DFT results

InGa2AlP4 in P-42m, (001) in-plane biaxial strain of +0.5%
functional: DFT-PBEsol
remark: doubtful
static dielectric constant: 13

Y2HfTiN2O4 in C2
functional: r2SCAN+D3(BJ)
static dielectric constant: 41